[HSE] H interstitial near the Si(001) interface with Si3N4, 1.5 Å deep in the amorphous Si3N4 measured from interface #2, number of bonds: 1 to N for charge +1 e, 1 to Si for charge -1 e (remark: one site in one model; one charge is only metastable; the H stays a proton, with its electrons on the stack's own atoms; this method missed its lab check): (+1/0) charge transition level above the Si VBM = 1.99 eV, E_C − E_t (+1/0, Si) = -0.87 eV, trap energy E_T − E_V for the +1/0 transition, with respect to the a-Si3N4 valence band = 3.46 eV, E_CBM(a-Si3N4) − ε(+1/0) = 0.98 eV
[DD-r²SCAN] monoclinic HfO2 in P21/c, C on O's site next to Si on Hf's site, on the O site with 4 Hf neighbours at a mean 2.20 Å, net spin 0 μB at charge 0 and 1 μB at charge -1 (remark: it has rearranged away from the named sites; one charge is never the lowest (negative U); a lower electronic state was found; such values missed their lab check): reorganisation energy λ for q = 0, starting at the q = -1 equilibrium geometry = 2.08 eV, reorganisation energy λ for q = -1, starting at the q = 0 equilibrium geometry = 2.86 eV
[r²SCAN+rVV10] free-standing ZrO2 slab (parent phase: monoclinic P21/c, orientation: (-111), cation layers: 6), p(2×1), clean surfaces, 2 La on Zr sites plus 1 O vacancy per 89 Å², dopants one cation layer below the surface (remark: not checked against measurements): mean CN_eff(La) = 6.75, average bond length d_avg at the La site = 2.397 Å, average atoms-in-molecules (AIM) charge on lanthanum = 2.13 e, La–La nearest-neighbour separation = 3.66 Å, shortest La–V_O distance = 1.76 Å, average change in bond vectors far from the dopants = 0.03 Å
[PBEsol on r²SCAN geometries] substitutional La on the Ti site in amorphous TiB2, avg. over sites (remark: not checked against measurements; a learned potential made the glass; some hops differ from the host atom's; sites were chosen for an easy hop of the host's atom): binding energy to a neighboring Ti vacancy (positive = attractive) = 0.95 eV, ΔQ relative to Ti self-diffusion (ΔE_m − E_b, vacancy mechanism, E_b > 0 for attraction) = -1.86 eV
[RPBE ΔSCF on r²SCAN+rVV10 geometries] bare Mo(110) surface, Cl atom (bonded to Al, and to Mo of the surface) of intact adsorbed AlMeCl2, surface coverage 0.89 nm⁻² (remark: not checked against measurements; at best metastable, as a reacted form is lower): core-level Cl 2p3/2 binding-energy shift (relative to Cl bonded to Al in gaseous AlMeCl2, after adding the adsorbate-free surface's work function) = -2.42 eV
[ωB97X-D3(BJ)] gaseous IrH(CH2CHCH2)(SiH3)(CO)2: μ = 3.40 D
[r²SCAN] SiC in P6_3mc, 6H, relaxed (pure) shear in the (0001)[2-1-10] system: strain normal to the shear plane at 1.4% shear strain = 0.0 %, strain normal to the shear plane at 3.5% shear strain = 0.0 %, strain normal to the shear plane at 7% shear strain = 0.1 %, strain normal to the shear plane at 10.5% shear strain = 0.2 %, strain normal to the shear plane at 14% shear strain = 0.4 %, strain normal to the shear plane at 17.5% shear strain = 0.5 %
[LAK on r²SCAN geometries] amorphous In2O3, O atom (bonded to 4 In at 2.13 to 2.20 Å), defect-free, quenched sample 7 (remark: such values missed their lab check; a learned potential made the glass): ¹⁷O QCC (C_Q) = -1.10 MHz
[HSE06 on r²SCAN geometries] excess Co atom in non-crystalline Al2SiO5, charge state q = +1, electron chemical potential at midgap, average over the cells' most stable sites (remark: not checked against measurements; a learned potential made the glass): solution energy (atomic Co reference) = -2.70 eV
[optB88-vdW//rev-vdW-DF2] SiH3SiHSiH3* on CH3-precovered Si-terminated t-WSi2(112) (4.8 CH3 per nm²), supercell area of 1.24 nm² (remark: the same calculation in rev-vdW-DF2 missed its lab check on clean surfaces; the layer rearranges into a higher form than its reference, and a lower one may exist): E_f (vs. SiH4(g), H2(g)) = 0.09 eV, coverage-induced change in adsorption energy from the clean surface (positive if weaker) = 1.25 eV
[r²SCAN+rVV10] clean GaN(10-10), reaction NH2N(CH3)2(g) → NH2* + N(CH3)2* (dissociative adsorption; NH2 goes to the N atom and N(CH3)2 to the Ga atom) at two top atoms that face each other across a trough (bare Ga and bare N), 1.32 nm² cell: zero-point energy correction to the activation energy from the adsorbed state = -0.17 eV, difference in zero-point energy between the transition state and the separated reactants = -0.06 eV, change in zero-point energy on adsorption, before reaction = 0.11 eV, ZPE(product) − ZPE(separated reactants) = 0.01 eV
[r²SCAN-D4/SMD//B3LYP-D4] HF-induced Si–C bond scission in Si(OH)3–CH3 (low-k OSG cluster model) in water, explicit solvation by 6 further H2O, 1 mol dm⁻³ etchant, by an associative mechanism (remark: this method missed its lab check; the change with temperature is unreliable): log10 of the reaction rate per bond in 1/s from the Eyring equation at 80 °C with 1 M etchant = -11.0